According to HSE06, Ga2MnSbO8 [Cmmm] (5 GPa) has a V/N of 10.0 Å³/atom.

At the r²SCAN level, IrPdSi2 [P4mm] shows a mass density of 10.54 g cm⁻³, an average nearest-neighbour interatomic distance of 2.421 Å, a lattice constant a of 3.333 Å, a lattice parameter c of 5.031 Å and a ⟨d⟩ from the Ir site to its 10 NNs of 2.684 Å.

At the PBEsol level, AgGaBa2O4 [P4/mmm] shows a theoretical minimum direct energy gap of 1.518 eV.

According to r²SCAN, Mn4FeRu3Ni4Ga4 [P-43m] has a V/N of 12.5 Å³/atom.

According to SevenNet-l3i5 (machine-learned potential), Zn2Hg2S3Te [R3m] has a ΔE_f of -0.39 eV per atom.

According to PET-OMAD-S (machine-learned potential), Ti4P5 [I4/m] has a min. optical phonon freq. at Γ (imag. as negative) of 121.8 cm⁻¹.

According to MACE-MPA-0 (machine-learned potential), IrNi5CuAu [Immm] has an incompressibility of 200 GPa.

According to optB88-vdW, HfTi2SrO6 [P4/mmm] has a density of states N(E) averaged over approximately E_F ± 0.2 eV of 0.484 states/eV per atom.

At the r²SCAN level, Al2Au2C3 [R3m] (4.5 GPa) shows a density of states N(E) averaged over approximately E_F ± 0.2 eV of 0.373 states/eV per atom.

According to PET-OMat-S (machine-learned potential), Al3Mn4Ta [P4/mmm] has a ΔE_f of -0.27 eV per atom.

According to PBEsol, MgCu2Au [I-4m2] has a min. optical phonon freq. at Γ (imag. as negative) of 106.7 cm⁻¹.

According to PET-OMAD-S (machine-learned potential), Sc2ZrPd [P4/mmm] (-1% biaxial strain in the (001) plane) has a V/N of 19.9 Å³/atom.

At the PBEsol level, NbTa5Mo6 [Immm] shows a V/N of 16.3 Å³/atom.

At the HSE06 level, Ge3Si3C4 [Imm2] (remark: doubtful: it includes the strain energy of another functional's geometry) shows a ΔE_f of 0.34 eV per atom.

According to PBEsol, IrPt2PdSi4 [Pm] has an incompressibility of 203 GPa.

According to HSE06, Cu3AlGa2Te6 [Cm] (Cm order with 33% unlike pairs) has a density of states N(E) averaged over approximately E_F ± 0.4 eV of 0.196 states/eV per atom.

At the HSE06 level, Zn4CdMgSe6 [P3m1] shows an effective mass of electrons of 0.14 m₀.

According to PBEsol+DMFT, VPd3 [P63/mmc] (-0.75% biaxial strain in the (0001) plane) has a highest long-lived on-site d-electron moment in the paramagnetic (PM) phase of 1.224 Bohr magnetons, a max. instantaneous d moment of 2.235 Bohr magnetons and a quasiparticle mass renormalization of 2.009.

At the HSE03 level, Sn3Ba4Ge9 [Cm] shows a theoretical E_gap of 0.00 eV.

According to rVV10, C7H5NO5 [P-1] (+1.5% biaxial strain parallel to (001)) (remark: doubtful) has an effective mass of electrons of 3.48 m₀.

According to PBEsol, ZnMnSi [P4/nmm] (remark: not the ground state) has a shear sound speed (polycrystalline) of 2.972 km s⁻¹ and a Debye temperature Θ_D from the average sound velocity of 419.0 K.

At the PBEsol level, Ga3PdAgRhY3 [P-6] (uniaxial strain ∥ [11-20]: +0.75%) shows a V/N of 19.3 Å³/atom.

At the PET-OMat-S (machine-learned potential) level, Cd4SSe3 [Amm2] shows a V/N of 28.9 Å³/atom.

At the PET-OMat-S (machine-learned potential) level, NiPd4 [I4/mmm] shows an incompressibility of 165 GPa.

At the HSE06 level, InSe2 [P1] shows a theoretical minimum direct energy gap of 1.476 eV, a G_H of 7.59 GPa, a Young's modulus (Voigt–Reuss–Hill average) of 18.93 GPa, a polycrystalline Poisson's ratio ν (Hill average) of 0.246, an aggregate compressional wave velocity V_P of 2.134 km s⁻¹ and a shear sound speed (polycrystalline) of 1.238 km s⁻¹.

At the HSE06 level, Au4PdY [F-43m] shows a density of states N(E) averaged over approximately E_F ± 0.2 eV of 0.480 states/eV per atom and an energy relative to the R3m phase of 54.33 meV per atom.

At the Stillinger-Weber (force field) level, Zn4Hg2SSe5 [Cm] (remark: without LO-TO splitting) shows a highest optical phonon frequency at Γ of 406 cm⁻¹.

At the PBEsol level, Fe2Pd3Co4 [C2/m] shows a mass density of 10.08 g cm⁻³, an average nearest-neighbour interatomic distance of 2.484 Å, a lattice constant a of 10.92 Å, a unit cell dimension b of 3.617 Å, a lattice parameter c of 5.832 Å and a cell angle beta (conventional cell) of 107.5 °.

At the WC level, In2YNaI6 [R3] shows an effective mass of electrons of 1.39 m₀.

According to r²SCAN, AuPtO2 [P2/m] (uniaxial strain ∥ [001]: -3%) has a density of states N(E) averaged over approximately E_F ± 0.2 eV of 0.361 states/eV per atom, an energy difference ΔE with respect to the unstrained lattice of 5.948 meV per atom and a σ (uniaxial, tension positive) of -3.993 GPa.

According to PBEsol, Zn3PbSe2Te2 [Pmm2] has an effective mass of electrons of 0.25 m₀.

At the MACE-MPA-0 (machine-learned potential) level, Rb2Na2TeSe [Imma] shows an incompressibility of 14 GPa.